DFT results

According to rev-vdW-DF2, HCOOH* → CHOH* + O* on Ru(101̄5) already carrying 5.9 × 10¹⁴ C₂H₅/cm² (1.35 nm² cell) (remark: not checked against measurements; the layer rearranges into a higher form than its reference, and a lower one may exist; the layer rearranges into a lower form than its reference; the layer has a lower arrangement that the search missed; the search may have missed a lower arrangement of the layer) has a reaction energy (each species adsorbed separately) of -0.59 eV.

At the r2SCAN+rVV10//rev-vdW-DF2 level, the CH₃* → CH₂* + H* reaction on CH₃-precovered (7.7 CH₃/nm²) CoAl(110) with Al/Co termination (0.91 nm² cell) (remark: not checked against measurements; the energy of spin polarization is rev-vdW-DF2's; the program warned about an electronic state; the slab's lower magnetic state isn't used) shows a reaction energy (each species adsorbed separately) of -0.03 eV.